r²SCAN predicts that Al<sub>2</sub>LaNi<sub>2</sub> (P4/nmm, No. 129) has a volume of 17.6 Å^3/atom.

PET-OMat-S (machine-learned potential) predicts that NdNi4Cu (Cmmm) (-1.5% biaxial strain in the (001) plane) has a volume of 13.9 Å^3/atom.